Simulation summary

Formula  Symmetry  Case  Functional  Result
GeSi5N8  I-4  -2% biaxial strain in the (110) plane  GFN1-xTB (tight binding)  electron effective mass m* 0.99 m₀
layered perovskite distrontium ruthenate  I4/mmm  -  r²SCAN  magnetization M 0.29 μB per atom
Hg3SSeTe  Imm2  -  PET-OMat-S (machine-learned potential)  lowest optical-branch frequency at the BZ center (negative for an imaginary mode) 18.09 cm-1
Al3Ir2Mn3  P-6m2  [0001] axis strained uniaxially by -1%  SevenNet-0 (machine-learned potential)  E(ε) − E(0) 0.965 meV/atom; uniaxial stress (tension positive) -1.987 GPa